harmonic transition-state theory on rev-vdW-DF2 gives the reaction Pt(CH3)2(cod)* → Pt(CH3)2* + cod* on Si-terminated PtSi(011) (axes b < a < c) (cod: 1,5-cyclooctadiene) (remark: this method missed its lab check on barriers; a pose with a barely broken bond is lower; it probably has a faster way to split; DFT didn't follow the whole path; the saddle is mainly another motion than the bond's breaking) a log10 of the reverse rate constant in s⁻¹ at 300 °C, per site at unit coverages of -4.5.
HSE06 ΔSCF on r²SCAN+rVV10 geometries gives an S atom (bonded to 3 O and C) of intact adsorbed MeSO3H on dehydrated a-SiO₂ (strained, exposed Si sites, 1.4 free OH nm⁻²) (coverage 0.69 × 10¹⁴ cm⁻²) (remark: not checked against measurements; one small patch, and a learned potential made the glass; the surface is metastable, as it has a lower form; at best metastable, as a reacted form is lower) a S 2p3/2 binding energy shift with respect to S bound to 3 O and one C in gaseous methanesulfonic acid of 0.92 eV.
transition-state theory on optB88-vdW//r²SCAN+rVV10 gives the reaction Ru(dmbd)(CO)3 → Ru(dmbd)(CO)2* + CO* (Ru(dmbd)(CO)3 = tricarbonyl(2,3-dimethylbutadiene)ruthenium) at a full inhibitor layer of butanethiol (bound by BuSH → C4H9S* + ½ H2; 6.1 per nm²), less one molecule per cell, on bare Cu(111) surface (surface cell area 1.48 nm², p = 10 Pa) (remark: not checked against measurements; a higher saddle may lie on the way; from a constrained structure, not a true saddle; the inhibitors move aside, over an unknown barrier; the product can fall back, so it assumes a further step that takes 1 s; the top may be a constrained point on the way into the layer; with estimated vibrations) a log10 of net reaction events per site per second at 150 °C, disregarding competing reactions of -28.5, a log10 of net reaction events per site per second at 250 °C, disregarding competing reactions of -25.2 and a log10 of net reaction events per site per second at 350 °C, disregarding competing reactions of -23.8.
rev-vdW-DF2 predicts that adsorbed Ta(NH₃) on ε-TaN(101̄1) (N termination) has a Bader net charge Q_ads of 1.05 e, a ΔΦ_ads at an area of 1.12 nm² per adsorbate of -1.34 eV and a highest harmonic vibrational frequency of the adsorbate of 3387 cm^-1.